Simulation summary

Calculations on Cd substituting for Ti in corundum-type Ti2O3 (R-3c) (1 in 16) with PBEsol yield a mean density of states in a window of roughly ±0.4 eV centred on EF of 0.529 states/eV per atom.
Calculations on a (010)-oriented monoclinic Ca2Fe2Ge2N surface (C2/m) (d_slab = 5.9 Å) with HSE06 yield a mean density of states in a window of roughly ±0.2 eV centred on EF of 0.130 states/eV per atom, a spin polarisation near the Fermi level of 28.89 % and a maximum local spin moment of 3.050 μ_B.